DFT results

Formula	Symmetry	System	Method	Remark	Result
anatase TiO2 with 1 Sc for Ti and 1 Sb for Ti in 8 formula units	-	lowest arrangement found, stress-free, space group Cm, the ideal anatase cell's axes a ≤ b	r2SCAN+rVV10	not checked against measurements	unit cell parameter a 3.812 angstrom; lattice parameter b 3.815 angstrom; unit cell parameter c 9.723 angstrom; unit-cell volume per formula unit (V/Z) 35.35 Å^3; maximum deviation from 90° of the angles between lattice vectors 0.1 degrees
amorphous 2:1:1 indium-gallium-zinc oxide	-	O atom (bonded to 4 In; 2.91 Å from the defect) at an O vacancy holding one H (charge -1; as H on metal; the missing O was bonded to 3 In and 1 Zn; nearest metals Zn at 1.8 Å, In at 2.2 Å, In at 2.7 Å, In at 2.8 Å and In at 3.4 Å)	r2SCAN	not checked against measurements; a learned potential made the glass; it may ionize in a larger cell; metals trap two of the electrons, and in HSE06 such forms are almost never as stable as charge +1; without the cell's charged background, about 0.2 eV higher per unit of positive charge; with the core hole its sign may differ	initial-state oxygen 1s core-electron binding energy minus its mean value in the film without defects 0.95 eV; initial-state contribution to the O 1s binding energy shift, referenced to the same atom with no defect present 0.20 eV
3C-SiC (F-43m) with N on 6.25% of the C sites (3.0×10²¹ cm⁻³)	-	periodic array of neutral dopants, at the undoped r2SCAN lattice, no spin-orbit coupling	LAK on r2SCAN geometries	not checked against measurements	energy of the lowest split conduction-band-edge level in the doped crystal relative to the undoped edge -0.401 eV; Bloch spectral weight of the lowest-lying level of the split CB edge 32 %; conduction band edge shift ΔE$_c$ on doping (second-lowest split level) -0.062 eV; unfolding weight of the second CBM sublevel in order of increasing energy 67 %
gaseous CH2=CF	-	name: 1-fluorovinyl radical	ωB97M-V//ωB97X-D3(BJ)	spin-contaminated	cation relaxation energy (E$_{relaxed}$ − E$_{neutral}$ geometry) -1.71 eV
(2×1)-O/Mo(110) with 1/2 ML of O at 3-fold sites	-	HfCl4 adsorbed, slab cell with a surface area of 1.12 nm²	r2SCAN+rVV10	-	dipole moment change per cell upon adsorption (positive end outward = positive) -0.30 e Å; adsorption-induced work function change 0.48 eV; zero-point energy correction to the adsorption energy 0.02 eV; harmonic adsorption entropy at 250 °C and 1 bar -170 J/(mol K)
amorphous In-Zn oxide (In:Zn = 1:1)	-	In atom (bonded to 6 O; 2.34 Å from the defect) at an O vacancy (charge +2; the missing O was bonded to 4 In; nearest metals In at 2.1 Å, In at 2.3 Å, In at 2.3 Å, In at 2.6 Å and Zn at 3.0 Å)	LAK on r2SCAN geometries	such values missed their lab check, which had only other elements; a learned potential made the glass	¹¹⁵In quadrupolar coupling constant C_Q 173 MHz
gaseous ZrCl4(PH3)	-	name: tetrachloro(phosphine)zirconium	ωB97X-D3(BJ)	-	q$_{Hirshfeld}$(Zr) 0.53 e; least positive Hirshfeld charge at a single Cl center -0.20 e; highest net charge on an individual chlorine atom from Hirshfeld population analysis -0.19 e; phosphine Hirshfeld charge 0.23 e
α-cristobalite SiO$_2$(101) surface with 4.9 single silanol groups per nm²	-	Cl atom (in C3H7Cl2HfO; bonded to Hf; accepting an H bond from O; one of 2 alike) of the adsorbed product of the step O-HfCl3* + iPrOH → O-HfCl2(OiPr)* + HCl (earlier: HfCl4 binds at O-H and loses Cl as HCl), θ = 0.61 nm⁻²	HSE06 ΔSCF on r2SCAN+rVV10 geometries	not checked against measurements; the product may have lower forms	Cl 2p3/2 binding energy shift relative to Cl bonded to Hf in gas-phase HfCl$_4$ -1.37 eV
polar orthorhombic (Pca21) HfO2 with Ca on 3.12% of the cation sites and compensating vacancies on 1.56% of the O sites	-	clamped to the polar phase's (111) plane at -1% biaxial strain, in its own lowest orientation, one quasi-random Hf31CaO63 cell	HSE06 on r2SCAN+rVV10 geometries	not checked against measurements	theoretical bandgap (counting any defect levels) 5.23 eV
C in place of one N atom 4.8 Å below the N-terminated ε-TaN(10-11) surface	-	-	rev-vdW-DF2	this method missed its lab check on pure metals; run without spin, though it may be magnetic	substitution energy (C taken from gaseous CH4 minus 2 H2, N returned to gaseous NH3 minus 3/2 H2) 1.87 eV
one Sb atom filling a single Sc vacancy 2.6 Å beneath the Al/Sc-terminated (111) facet of Al$_3$Sc	-	Sb moves off-site on relaxation	rev-vdW-DF2	-	signed vertical distance of Sb above the clean slab's top atoms -1.63 angstrom; Sb offset from the lattice site 0.96 angstrom; nearest-neighbor Sb–Al distance 2.88 angstrom; QTAIM charge of Sb -0.98 e; maximum displacement of the host atoms 0.69 angstrom
Ta(CH2)(CH3)2Cl2 adsorbed on Al-terminated Al3Ta(110)	-	-	rev-vdW-DF2	this method missed its lab check	formation energy referenced to solid Ta and gas-phase CH$_4$, HCl and H$_2$ -0.46 eV
ScPtSi	Pnma	r2SCAN cell and atomic positions, with c > a > b	r2SCAN	-	mean Fermi velocity v$_F$ 5.41 ×10⁵ m/s
SnF$_4$(001)	-	reaction Sn(NH3)* + 4 F* → Sn vacancy + SnF4(NH3)(g) at a top Sn atom (originally bonded to 6 F), A = 1.65 nm² per surface cell	HSE06-D3(BJ)//r2SCAN+rVV10	not checked against measurements	desorption energy (E$_{des}$) of the etch product 4.05 eV
strontium-doped HfO$_2$ in the polar Pca2_1 phase, Sr on 3.12% of cation sites with compensating V_O on 1.56% of O sites	-	(001) layer biaxially strained by -1%, one Hf$_{31}$SrO$_{63}$ quasirandom cell, no configurational averaging	r2SCAN+rVV10	not checked against measurements	a lattice parameter 5.191 angstrom; lattice constant b 4.972 angstrom; c lattice parameter 5.100 angstrom
gas-phase dissociative ionization e⁻ + Se(tBu)Cl → Se(tBu)⁺ + Cl + 2 e⁻	-	-	B2GP-PLYP-D3(BJ)//ωB97X-D3(BJ)	not checked against measurements	thermochemical onset at 0 K 11.03 eV
amorphous 1:1:4 indium-gallium-zinc oxide	-	O atom (neighbours Zn at 2.01 Å (which has 4 O), In at 2.15 Å (5 O), In at 2.16 Å (6 O), Zn at 2.18 Å (5 O)), defect-free quenched configuration #2, spectral broadening 1 eV, measured ZnO peak used as the energy calibration standard	r2SCAN with half a core hole	such values missed their lab check; a learned potential made the glass	O K-edge absorption onset at a cross section of 0.25 Mb 531.02 eV; E$_{centroid}$ (O K-edge XAS, 528–548 eV) 538.42 eV; position of the 1st of 3 absorption peaks at the O K edge 533.0 eV; hν at the 2nd of 3 O K-edge absorption maxima 537.7 eV; oxygen K-edge NEXAFS peak position (3rd peak out of 3) 540.2 eV
monocation [Cr(SO$_4$)(H$_2$O)$_5$]⁺ in water solution	-	octahedral, quartet, ligand bound by 1 sulfuryl O; ligand, in any protonation state: sulfate	B3LYP-D4/C-PCM with no outer waters	-	largest harmonic vibrational wave number ν̃ 3791 cm^-1
perovskite-type ScRh$_3$B	-	after r2SCAN structural relaxation	LAK	-	product of bulk resistivity and electron mean free path, ρ₀λ, for constant mean free path 12.6 ×10⁻¹⁶ Ω m²
the gas-phase dissociative ionization e⁻ + CH3CHF2 → CHF2 + CH3⁺ + 2 e⁻	-	parent molecule: 1,1-difluoroethane	CCSD(T)//ωB97X-D3(BJ)	-	thermochemical onset at 0 K 13.92 eV
gas-phase reaction EtCpH → cyclo[C(CHCH3)CHCHCHCH] + H2	-	EtCpH: 1-ethylcyclopentadiene	rev-vdW-DF2//PBE0-D3(BJ)	the same calculation in ωB97M-V missed its lab check on main-group barriers	activation enthalpy at 298 K (one step) 341.9 kJ mol⁻¹
wurtzite GaN doped with 25% Dy on the cation sites	-	no applied stress, one SQS realization with cell contents Ga$_{36}$Dy$_{12}$N$_{48}$	PBEsol	not checked against measurements	a lattice parameter 3.341 angstrom; c lattice parameter 5.281 angstrom
SiHCl$_3$_ads on tungsten (110)	-	-	optB88-vdW//rev-vdW-DF2	the same calculation in rev-vdW-DF2 missed its lab check; some starts fell apart, so it may be short-lived	adsorbate binding energy (negative = attractive) -0.58 eV; E$_{form}$ (ref. HCl(g), SiH$_4$(g), H$_2$(g)) -3.08 eV
reactant complex of the gas-phase ligand exchange Si(CH3)3(N(CH3)2) + Zn(C2H5)2 → Si(CH2CH3)(CH3)2(N(CH3)2) + Zn(C2H5)(CH3)	-	multiplicity = 1	ωB97X-D3(BJ)	-	d(Si–C) for the bond broken by the reaction 1.87 angstrom; Mayer bond order of the Si–C bond broken in the reaction 1.17; d(Zn–C) for the bond broken by the reaction 1.99 angstrom; Mayer bond order of the Zn–C bond broken in the reaction 0.96; Si-C internuclear distance for the bond formed in going from reactants to products 3.89 angstrom; Mayer bond order (MBO) of the Si–C bond created during the reaction 0.00
the gas-phase reaction SiH4 + H2O → SiH3(OH) + H2	-	-	r2SCAN-D4//PBE0-D3(BJ)	not checked against measurements; the barrier from the reactants' complex may be much higher	single-step enthalpy barrier at 298 K from separated reactants 138.8 kJ mol⁻¹
amorphous In-Ga-Zn oxide (In:Ga:Zn = 1:2:1)	-	O atom (bonded to 2 Ga and 1 Zn; 3.95 Å from the defect) at an O vacancy (charge +2; the missing O was bonded to 1 In and 2 Ga; nearest metals In at 1.8 Å, Ga at 1.9 Å, Ga at 2.2 Å, Ga at 3.5 Å and Zn at 3.7 Å)	r2SCAN	not checked against measurements; a learned potential made the glass; includes a lasting rearrangement of the glass; without the cell's charged background, about 0.2 eV higher per unit of positive charge; with the core hole its sign may differ	initial-state oxygen 1s core-electron binding energy minus its mean value in the film without defects -0.24 eV; initial-state contribution to the O 1s binding energy shift, referenced to the same atom with no defect present -0.02 eV
GaN	-	W$_{i}$, total magnetic moment 0 μB for q = +6 and 1 μB for q = +5, metastable configuration at q = +5	r2SCAN	the same atoms are lower as another defect; an unsure charge correction; one charge would lose its carrier to a band; such values missed their lab check	photoluminescence linewidth at 0 K for recombination of a conduction-band electron with the defect in charge state +6 0.35 eV
a free-standing (111) film of 6 cation layers cut from polar orthorhombic (Pca21) Hf0.5Zr0.5O2	-	polar axis c, Hf and Zr in alternate planes, bare	r2SCAN on r2SCAN+rVV10 geometries	not checked against measurements; includes the effect of the field from its faces' net charge	slab energy in excess of the bulk crystal divided by the total area of both surfaces 1.443 J/m²; relative energy ΔE referenced to monoclinic P21/c bulk 395.3 meV per cation
Y-substituted m-phase ZrO$_2$ (P21/c) with an Y cation fraction of 6.25% and a compensating O-vacancy fraction of 1.56%	-	Zr$_{30}$Y$_2$O$_{63}$ SQS supercell, one configuration, matched to the polar phase's (001) plane at 0% biaxial strain, own lowest-energy orientation	r2SCAN	not checked against measurements	energy referenced to the polar Pca21 film -32.5 meV per formula unit
a-HfF$_4$	-	reaction Hf* + 4 F* + 4 Hhfac(g) → Hf vacancy + Hf(hfac)4(g) + 4 HF(g) at a top Hf atom (originally bonded to 6 F), A = 1.39 nm² per surface cell	rev-vdW-DF2//r2SCAN+rVV10	r2SCAN+rVV10 missed its lab check on which materials etch; one site of one small amorphous model	overall ΔE per removed atom 1.93 eV
cyclo-C(CH$_2$CH$_3$)CH$_2$CH$_2$CHCH adsorption structure on Ru(0001)	-	-	rev-vdW-DF2	-	q$_{Bader}$(ads) -0.34 e; work-function difference between the surface with and without the adsorbate, one adsorbate per 1.02 nm² -1.14 eV; highest harmonic vibrational frequency of the adsorbate 3024 cm^-1
Cu3AsSe4	I-42m	r2SCAN structure	r2SCAN	-	(ρ₀λ)_a, constant mean free path 46.1 ×10⁻¹⁶ Ω m²; product of bulk resistivity and electron mean free path for current along c, with constant mean free path 56.5 ×10⁻¹⁶ Ω m²; ratio λ/⟨σ⟩ of mean free path to direction-averaged conductivity (constant λ) 49.1 ×10⁻¹⁶ Ω m²